Formula	Space group	Case	Method	Remark	Result
InRh4Se8	F-43m, No. 216	-	BEEF-vdW	-	mean density of states in a window of roughly ±0.4 eV centred on E_F 0.566 states/eV per atom
Heusler AlCu2Hf	Fm-3m, No. 225	-	optB88-vdW	-	mean density of states in a window of roughly ±0.4 eV centred on E_F 0.293 states/eV per atom
W4Nb3	R3, No. 146	neutral W vacancy (V(W)) (site 2 of 2), in the niobium-rich limit, using a cell of 35 atoms	optB88-vdW	doubtful: it includes the strain energy of another functional's geometry	energy of formation 3.74 eV
cubic perovskite SrFeO3	Pm-3m	-	DFT-r2SCAN	-	atomic volume 11.2 Å3/atom